Computed values

hexagonal SrAg2In (#194) by r2SCAN => width of the energy range where the principal components of Re ε differ in sign 0.00 eV, average interband dielectric loss factor ε″ over the 800–2500 nm band 22
orthorhombic SrPdAu2Ge (#44) by r2SCAN => width of the energy range where the principal components of Re ε differ in sign 0.00 eV, average interband dielectric loss factor ε″ over the 800–2500 nm band 25